According to r2SCAN+rVV10, fcc Al(111) on a β′-TaRu(101) substrate has a work of separation (WoS) of 3.62 J m-2, a d_min (film–substrate) of 2.45 Å and a contact potential difference Φ(Al) − Φ(TaRu) of -0.558 eV.
According to r2SCAN+rVV10 with HSE06 band edges, the half-Heusler TaRuSb(110)/cubic KMnF3(110) interface, fit 2 has a valence-band offset (TaRuSb minus KMnF3) of 2.55 eV and a conduction-band offset (TaRuSb minus KMnF3) of -1.28 eV.